Compound  Symmetry  Case  Theory  Remark  Result  expt.
Y₄Ag₃Zn  No. 123  -  r2SCAN+D3(BJ)  -  density of states within about 0.2 eV of the Fermi level 0.625 states/eV per atom  -
Ru₃Sn₇  No. 229  cadmium on the ruthenium site (Cd_Ru), sublattice concentration 1/12  DFT-PBEsol  doubtful  substitution energy 0.9 eV  -
CdZnSi₂As₄  No. 82  mercury on the zinc site (Hg_Zn), sublattice concentration 1/8  PBEsol+D3(BJ)  doubtful: it includes the strain energy of another functional's geometry  substitution energy 0.6 eV  -
In₅As₂Sb₃  No. 8  -  DFT-PBEsol  -  lowest optical phonon at the zone centre (negative if imaginary) 35.96 cm⁻¹  -
NbWC₂  No. 44  -  RPA@r2SCAN  -  energy of mixing from WC and NbC in the P-6m2 structure 14.65 meV/atom  -
SnGeSi₂O₈  No. 3  neutral vacancy on the silicon sublattice (V_Si) (site 1 of 2), 24-atom supercell, elemental reference states  DFT-PBEsol  -  formation energy 13.7 eV  -
MnFe₂Ni₂  No. 166  ruthenium on the iron site (Ru_Fe), sublattice concentration 1/14  DFT-r2SCAN  -  substitution energy 0.4 eV  -
Y₃Ag₃SnSe₈  No. 166  lead on the silver site (Pb_Ag), sublattice concentration 1/6  DFT-PBEsol  -  substitution energy -0.9 eV  -
CaGa₂SiN₄  No. 121  (100)-oriented surface, film thickness 4.9 Å  DFT-HSE06  -  mean distance to the nearest neighbour 1.883 Å; distance between the film's outermost nuclei 4.199 Å; shortest distance between two atoms 1.723 Å  -
Ta₃Mo₅C₄N₄  No. 8  boron on the carbon site (B_C) (site 3 of 3), sublattice concentration 1/8  MS-PBEl  -  density of states within about 0.4 eV of the Fermi level 0.314 states/eV per atom  -
MnRh₆Ga  No. 47  indium on the gallium site (In_Ga), sublattice concentration 1/4  mBEEF  doubtful: it includes the strain energy of another functional's geometry  substitution energy 0.9 eV  -
Nb₂Mo₂S₃Se₅  No. 156  chromium on the niobium site (Cr_Nb) (site 2 of 2), sublattice concentration 1/6  r2SCAN+rVV10  -  substitution energy 1.2 eV  -
InTe  Pnnm  -  DFT-r2SCAN  -  formation energy -0.4 eV/atom  InTe (I4/mcm): formation enthalpy = -17.2 kcal/mol (298 K)
Zr₃Ni₄BiAsSb₂  No. 23  -  SevenNet-0 (machine-learned potential)  -  transverse speed of sound in a polycrystal 2.341 km/s; elastic Debye temperature 286.9 K  -
Co₃NiB₄  No. 8  -  DFT-PBEsol  -  volume 8 Å³/atom  -
Ge₂SnTe₄  No. 12  -  DFT-r2SCAN  -  shortest distance between two atoms 2.824 Å  -
Ni₃Si₄  No. 166  tin on the silicon site (Sn_Si) (6-fold site), sublattice concentration 1/16  PET-OMAD-S (machine-learned potential)  -  substitution energy 0.4 eV  -
MgScNO  No. 123  -  DFT-HSE06  -  bulk modulus 190 GPa  -
D019 WIr3  P63/mmc  Ta substituting for Ir, 1 in 18  DFT-HSE06  -  density of states within about 0.4 eV of the Fermi level 0.454 states/eV per atom  -
B2 CoAl  Pm-3m  Pb substituting for Co, 1 in 16  DFT-PBEsol  -  density of states within about 0.4 eV of the Fermi level 0.539 states/eV per atom; spin polarisation near the Fermi level 13.46 %; net spin moment of the cell 3.731 μB; largest spin moment on one atom 0.314 μB  -
Ba2NH  P-3m1  (11-20) surface, 3.9 Å film  WC  -  electron affinity 0.9 eV  -
Ti₂Pt₉Ge  No. 123  neutral vacancy on the platinum sublattice (V_Pt) (site 1 of 4), 24-atom supercell, elemental reference states  DFT-HSE06  doubtful: it includes the strain energy of another functional's geometry  formation energy 1.1 eV  -
NbNi₃  No. 194  (10-10)-oriented surface, film thickness 8.8 Å  DFT-HSE06  -  density of states within about 0.2 eV of the Fermi level 0.309 states/eV per atom  -
Sn₄Hg₂Se₃Te₃  No. 6  -  GW (G0W0@r2SCAN)  -  calculated band gap 0.8 eV  -